Simulation summary

At the HISS level, NiVO4 in C2/m shows a magnetic moment of 0.17 Bohr magnetons per atom.

At the r2SCAN level, a (100) slab of FeScSi (thickness: approx. 10 Å, indexing: ordered cell, substitution: Ni for outermost Fe) shows a magnetic moment of 0.12 Bohr magnetons per atom.

At the HLE17 level, O₈TiV₃ in No. 21 shows a magnetic moment of 0.25 Bohr magnetons per atom.

According to PBEsol, the (110) facet of CoFePt₂ in No. 47 (t_film = 8.7 Å) has a magnetic moment of 1.39 Bohr magnetons per atom.